Ni substitution for Si at the Σ11 (113)[1-10] symmetric tilt GB in fluorite CoSi2, optimal segregation site, A = 0.94 nm² per solute atom; DFT (r2SCAN); distance from the Ni solute to the nearest Si atom 2.15 Å; distance from the Ni solute to the nearest Co atom 2.35 Å; QTAIM charge of the Ni solute -0.48 e; Hirshfeld magnetic moment on the Ni solute atom 0.00 μB; Voronoi cell volume of the Ni solute 11.7 Å³